Compound; Symmetry; Theory; Result
Ag2Au3In; Cmmm; r2SCAN; calculated energy gap 0.00 eV
Li2NiW2O8; P-1; r2SCAN+U; "me* (11° from [101]) 3.5 m_e; me* at 28° from the (100) plane normal 7.9 m_e; me* at 20° from the (010) plane normal 9.8 m_e"